Formula  Space group  System  Method  Remark  Result
TiN  Fm-3m  in biaxial tension in (110), equal strains in the plane, free along its normal  r2SCAN  run without spin, though a magnetic state lies lower at the highest stress; past the first instability in r2SCAN  εzz at εxx = εyy = 10% -4.5 %; εzz at εxx = εyy = 12% -5.0 %; εzz at εxx = εyy = 14% -5.6 %; εzz at εxx = εyy = 16% -6.1 %; εzz at εxx = εyy = 18% -6.6 %; εzz at εxx = εyy = 20% -7.2 %
wurtzite AlN with Hf on 6.25% of the cation sites and compensating vacancies on 2.08% of the cation sites  -  (0001) film at +1% biaxial strain, one quasi-random Al44Hf3N48 cell  PBEsol  the same calculation in r2SCAN+rVV10 missed its lab check  electromechanical coupling coefficient k_t² 14.0 %
isolated Rh adatom at an Zn-alloyed A-type step edge on Rh(111) (Zn in alternate edge sites)  -  -  transition-state theory on RPBE with PBEsol's prefactor  the same calculation in r2SCAN+rVV10 missed its lab check on barriers; the added element's arrangement is assumed; only a scale, as the barrier is under 3 kT  terrace hopping rate per path at 250 °C 1.1e+11 s⁻¹; terrace hopping rate per path at 400 °C 2e+11 s⁻¹
hcp Ru(0001) / D023 Al3Zr(114) junction  -  listed bottom to top, common cell with 28:3 surface unit cells, peak strain 1.1%, successive crystals' close-packed directions rotated 13°  PBEsol  the same calculation in r2SCAN missed its lab check; an idealized interface  work of adhesion between lower Ru and upper Al3Zr 4.07 J/m2